According to DFT (r2SCAN), Pt4NiGa (Cmmm) (spins antiparallel between neighbouring (010) planes) has a net magnetic moment μ of 0.00 μB/atom.
According to r²SCAN+D3(BJ), vanadium(IV) fluoride (VF4) (P21/c) (spins antiparallel between neighbouring (001) planes) has a net magnetic moment μ of 0.00 μB/atom.
At the DFT (r2SCAN) level, ScFe2Ga4 (I4/mmm) (8 GPa) shows a net magnetic moment μ of 0.62 μB/atom.
According to hybrid DFT (HSE06), Cs2NiF5 (P4/mmm) has a net magnetic moment μ of 0.00 μB/atom.
At the hybrid DFT (HSE06) level, GdAg2In (P4/mmm) (P4/mmm configuration, 33% heteroatomic pairs) shows a net magnetic moment μ of 1.80 μB/atom.
According to DFT-PBEsol, Mn2W3Sn (Cmmm) has a net magnetic moment μ of 0.31 μB/atom.
At the r²SCAN+rVV10 level, Sc3Hf2TaCo6 (Cmmm) (in the Sc3Hf2TaIr6 lattice) shows a net magnetic moment μ of 0.37 μB/atom.
At the PBEsol+SOC level, Co2PtNi (Pmmm) shows a net magnetic moment μ of 1.12 μB/atom.